Computed values

Q: What does r2SCAN+rVV10 give for AuGeP [Cc]?
A: The energy of formation is -0.2 eV per atom.

Q: What does r²SCAN give for GaMoO₂ [P6̄m2]?
A: The energy of formation is -1.4 eV per atom.

Q: What does r²SCAN give for TaAs₃ [C2/m]?
A: The energy of formation is -0.2 eV per atom.

Q: What does r2SCAN+rVV10 give for AgGaSn2Bi4 [Cm]?
A: The energy of formation is 0.0 eV per atom.

Q: What does r2SCAN+rVV10 give for Ni12OsTa7Te12 [P2/m]?
A: The energy of formation is -0.3 eV per atom.

Q: What does r2SCAN+rVV10 give for MoMn3AlAs4 [Cmc21]?
A: The energy of formation is -0.4 eV per atom.

Q: What does r²SCAN give for Ca₂CoFe₂N₃ [Immm]?
A: The energy of formation is -0.5 eV per atom.

Task: estimate the r²SCAN result for Tm2Ge2O7 [Fd-3m].
Answer: energy of formation -2.9 eV per atom

Q: What does r²SCAN give for SrV₃Si₂ [P4/mmm]?
A: The energy of formation is -0.3 eV per atom.

Task: estimate the r²SCAN result for LaNbGe₃ [P6₃/mmc].
Answer: energy of formation -0.7 eV per atom

Task: estimate the r²SCAN result for Ti2NbMo [Pmmm].
Answer: energy of formation 0.0 eV per atom

Q: What does r2SCAN+rVV10 give for Ga₂TiS₅ [P2₁/m] (ISPIN = 1)?
A: The energy of formation is -1.0 eV per atom.